Computed values

When rocksalt lanthanum monoantimonide [Fm-3m] is calculated with rev-vdW-DF2, the net magnetization is 0.00 μ_B/atom.
We ran DFT-r2SCAN on rhombohedral EuO6Sr2Ta [R-3] (remark: the magnetic order is undecided) and found that its net magnetization is 0.60 μ_B/atom.
When Sr4Bi2O [I4mm] is calculated with r2SCAN0, the net magnetization is 0.00 μ_B/atom.
When orthorhombic Ag8Se [Cmmm] is calculated with DFT-r2SCAN, the net magnetization is 0.00 μ_B/atom.